DFT results

crystal & case & method & remark & conduction band minimum below the vacuum level [eV] \\
\hline
TlI & 2D sheet, biaxial in-plane strain ε = +1% & LDA & - & 2.9 \\
ScSbSe$_{2}$Te & 2D sheet & LDA & doubtful & 4.2 \\
Sb$_{2}$Se$_{2}$Te & 2D sheet & SCAN & doubtful & 4.4 \\
ordered WSe$_{1.5}$S$_{0.5}$ & 2D sheet, +3% uniaxial strain along the shortest lattice vector & PBE & - & 3.8 \\
ordered BiSbSe$_{0.5}$Te$_{2.5}$ & 2D sheet, +0.75% uniaxial strain along the shortest lattice vector & RPBE & - & 4.3 \\
HfS$_{2}$ & 2D sheet & MS2 & - & 5.1 \\
BiSbTe3 & sheet & r2SCAN & doubtful & 4.3 \\
Sb$_{2}$STe$_{2}$ & 2D sheet & r²SCAN+D3(BJ) & doubtful & 4.0 \\
MoSeTe & 2D sheet, biaxial in-plane strain ε = -1.5% & AM05 & doubtful & 4.7 \\
In2GaAl3S9 & sheet & PW91 & doubtful & 5.2 \\
ordered CrICl$_{0.5}$Br$_{1.5}$ & 2D sheet, biaxial in-plane strain ε = +0.5% & r2SCAN & doubtful & 5.0 \\
SnPbSe$_{2}$ & 2D sheet & PBE & doubtful & 3.0 \\